{"formula": "SrVSi2O7", "sg": "Cmcm", "case": "P substituting for O (site 4 of 4), 1 in 28", "xc": "WC", "total spin magnetic moment of the cell [μB]": 3, "largest atomic spin magnetic moment [μB]": 1.005}
{"formula": "orthorhombic Cd8SSe2Te5", "sg": "Pmm2", "case": "neutral Cd vacancy (V_Cd) (next to 2 Se and 2 Te), supercell of 32 atoms", "xc": "HLE17", "remark": "doubtful: the moment doesn't fit the electron count, so bands are partly filled on this k-mesh", "total spin magnetic moment of the cell [μB]": 1.578, "largest atomic spin magnetic moment [μB]": 0.331}
{"formula": "rhombohedral perovskite lanthanum gallate", "case": "Ag at the Ga position (Ag_Ga), site fraction 1/8", "xc": "MS-PBEl", "total spin magnetic moment of the cell [μB]": 2, "largest atomic spin magnetic moment [μB]": 0.754}
{"formula": "trigonal Al6InScN8", "sg": "P3m1", "case": "neutral N vacancy (V_N) (site 4 of 8), supercell of 48 atoms", "xc": "DFT-PBEsol", "remark": "doubtful", "total spin magnetic moment of the cell [μB]": 0.125, "largest atomic spin magnetic moment [μB]": 0.006}
{"formula": "rhombohedral LuLiS2", "sg": "R-3m", "case": "As at the S position (As_S), site fraction 1/14", "xc": "DFT-PBEsol", "total spin magnetic moment of the cell [μB]": 0.926, "largest atomic spin magnetic moment [μB]": 0.339}
{"formula": "monoclinic AlTlI4", "sg": "P2_1/c", "case": "neutral I vacancy (V_I) (site 4 of 4), supercell of 24 atoms", "xc": "DFT-r2SCAN", "total spin magnetic moment of the cell [μB]": 1, "largest atomic spin magnetic moment [μB]": 0.260}
{"formula": "spinel GeCu2O4", "sg": "I4_1/amd", "case": "Co at the Cu position (Co_Cu), site fraction 1/8", "xc": "DFT-r2SCAN", "remark": "not the ground state", "total spin magnetic moment of the cell [μB]": 10, "largest atomic spin magnetic moment [μB]": 2.611}
{"formula": "cubic Co8FeS8", "sg": "Fm-3m", "case": "neutral S vacancy (V_S) (5-fold site), supercell of 34 atoms", "xc": "DFT-PBEsol", "remark": "doubtful", "total spin magnetic moment of the cell [μB]": 1.348}
{"formula": "monoclinic CuAg2FrSe2", "sg": "C2/m", "case": "Ca at the Ag position (Ca_Ag), site fraction 1/8", "xc": "DFT-PBEsol", "remark": "doubtful: the moment doesn't fit the electron count, so bands are partly filled on this k-mesh", "total spin magnetic moment of the cell [μB]": 0.667, "largest atomic spin magnetic moment [μB]": 0.095}
{"formula": "rhombohedral Nb3HfO6", "sg": "R-3", "case": "Y at the Hf position (Y_Hf), site fraction 1/4", "xc": "MS-B86bl", "remark": "doubtful: the moment doesn't fit the electron count, so bands are partly filled on this k-mesh", "total spin magnetic moment of the cell [μB]": 0.768, "largest atomic spin magnetic moment [μB]": 0.085}
{"formula": "orthorhombic Ca2RbCl5", "sg": "Immm", "case": "neutral Cl vacancy (V_Cl) (3-fold site), supercell of 32 atoms", "xc": "r2SCAN+D4", "total spin magnetic moment of the cell [μB]": 1, "largest atomic spin magnetic moment [μB]": 0.060}
{"formula": "rhombohedral GaYSe2", "sg": "R-3m", "case": "neutral Se antisite on the Ga site (Se_Ga), supercell of 28 atoms", "xc": "MS0", "total spin magnetic moment of the cell [μB]": 3, "largest atomic spin magnetic moment [μB]": 1.273}
{"formula": "hexagonal Ta2Ba4O9", "sg": "P6_3/m", "case": "Br at the O position (Br_O) (4-fold site), site fraction 1/18", "xc": "DFT-r2SCAN", "total spin magnetic moment of the cell [μB]": 1}
{"formula": "tetragonal Rb2SiH5F", "sg": "I4mm", "case": "neutral Rb vacancy (V_Rb), supercell of 36 atoms", "xc": "AM05", "remark": "doubtful: the moment doesn't fit the electron count, so bands are partly filled on this k-mesh", "total spin magnetic moment of the cell [μB]": 0.815, "largest atomic spin magnetic moment [μB]": 0.033}
{"formula": "monoclinic CrNa2F4", "sg": "P2_1/c", "case": "Br at the F position (Br_F) (3-fold site), site fraction 1/16", "xc": "DFT-PBEsol", "total spin magnetic moment of the cell [μB]": 16, "largest atomic spin magnetic moment [μB]": 3.186}
{"formula": "orthorhombic Ga2VO4", "sg": "Imma", "case": "Hf at the vanadium position (Hf_V), site fraction 1/4", "xc": "HISS", "total spin magnetic moment of the cell [μB]": 3, "largest atomic spin magnetic moment [μB]": 2.365}
{"formula": "tetragonal Ta2SrK2O7", "sg": "I4/mmm", "case": "neutral O vacancy (V_O) (site 1 of 3), supercell of 24 atoms", "xc": "M06-SX", "remark": "doubtful", "total spin magnetic moment of the cell [μB]": 0.500, "largest atomic spin magnetic moment [μB]": 0.030}
{"formula": "beta-lithium iron phosphate", "case": "neutral Fe vacancy (V_Fe), supercell of 28 atoms", "xc": "vdW-DF-C09", "total spin magnetic moment of the cell [μB]": 14, "largest atomic spin magnetic moment [μB]": 3.999}
{"formula": "cubic AlCoMn2", "sg": "F-43m", "case": "Rh at the Co position (Rh_Co), site fraction 1/8", "xc": "DFT-PBEsol", "remark": "doubtful", "total spin magnetic moment of the cell [μB]": 16, "largest atomic spin magnetic moment [μB]": 2.498}
{"formula": "trigonal In6N2P3As", "sg": "P3m1", "case": "S at the N position (S_N) (site 2 of 2), site fraction 1/8", "xc": "DFT-PBEsol", "remark": "doubtful: the moment doesn't fit the electron count, so bands are partly filled on this k-mesh", "total spin magnetic moment of the cell [μB]": 0.554, "largest atomic spin magnetic moment [μB]": 0.031}
{"formula": "trigonal Ge2As2Te5", "sg": "P-3m1", "case": "Ir at the Ge position (Ir_Ge), site fraction 1/8", "xc": "optB86b-vdW", "remark": "doubtful", "total spin magnetic moment of the cell [μB]": 0.491, "largest atomic spin magnetic moment [μB]": 0.072}
{"formula": "orthorhombic magnesium sulfide (MgS)", "sg": "Pmmn", "case": "neutral Mg vacancy (V_Mg) (site 2 of 2), supercell of 72 atoms", "xc": "r2SCAN+D4", "total spin magnetic moment of the cell [μB]": 2, "largest atomic spin magnetic moment [μB]": 0.356}
{"formula": "ScIn2N3", "sg": "P3m1", "case": "neutral In vacancy (site 2 of 2), 24-atom cell", "xc": "TM", "total spin magnetic moment of the cell [μB]": 3, "largest atomic spin magnetic moment [μB]": 0.489}
{"formula": "monoclinic AlGa3In4P8", "sg": "Pm", "case": "neutral Ga vacancy (V_Ga) (site 2 of 3), supercell of 32 atoms", "xc": "r2SCAN+D3(BJ)-ATM", "remark": "doubtful: the moment doesn't fit the electron count, so bands are partly filled on this k-mesh", "total spin magnetic moment of the cell [μB]": 0.815, "largest atomic spin magnetic moment [μB]": 0.133}
{"formula": "Heusler GaMnCo2", "sg": "Fm-3m", "case": "Zn at the Mn position (Zn_Mn), site fraction 1/8", "xc": "DFT-r2SCAN", "remark": "doubtful", "total spin magnetic moment of the cell [μB]": 35.66}
{"formula": "cubic Hf3La2O9", "sg": "I23", "case": "Sc at the Hf position (Sc_Hf), site fraction 1/6", "xc": "OFR2", "total spin magnetic moment of the cell [μB]": 1, "largest atomic spin magnetic moment [μB]": 0.260}
{"formula": "In2Ga2As3Sb", "sg": "Pmm2", "case": "neutral Sb-on-Ga antisite (next to 2 As and 2 Sb), 32-atom cell", "xc": "DFT-PBEsol", "remark": "doubtful", "total spin magnetic moment of the cell [μB]": 0.472, "largest atomic spin magnetic moment [μB]": 0.070}
{"formula": "tetragonal Pt8Mn", "sg": "I4/mmm", "case": "neutral Mn antisite on the Pt site (Mn_Pt) (next to 1 Mn and 11 Pt), supercell of 27 atoms", "xc": "DFT (LDA)", "remark": "doubtful", "total spin magnetic moment of the cell [μB]": 15.74}
{"formula": "tetragonal AlIn4P3Sb2", "sg": "I-4m2", "case": "Ti at the In position (Ti_In) (next to 4 P), site fraction 1/12", "xc": "DFT-PBEsol", "remark": "doubtful: it relaxed to a cell whose proportions differ from the given one's by over 8%", "total spin magnetic moment of the cell [μB]": 0.972, "largest atomic spin magnetic moment [μB]": 0.652}
{"formula": "In2Po5", "case": "Zn at the In position (Zn_In) in a sheet, site fraction 1/10", "xc": "r2SCAN+D3(BJ)", "remark": "doubtful", "total spin magnetic moment of the cell [μB]": 0.499, "largest atomic spin magnetic moment [μB]": 0.074}
{"formula": "monoclinic aluminum sulfide (Al2S3)", "sg": "C2/m", "case": "neutral Al vacancy (V_Al) (6-fold site), supercell of 60 atoms", "xc": "vdW-DF2", "remark": "doubtful: the moment doesn't fit the electron count, so bands are partly filled on this k-mesh", "total spin magnetic moment of the cell [μB]": 2.569, "largest atomic spin magnetic moment [μB]": 0.254}
{"formula": "SrZrGe2O7", "sg": "C2", "case": "Sb substituting for Ge, 1 in 6", "xc": "TASK", "total spin magnetic moment of the cell [μB]": 0.998, "largest atomic spin magnetic moment [μB]": 0.238}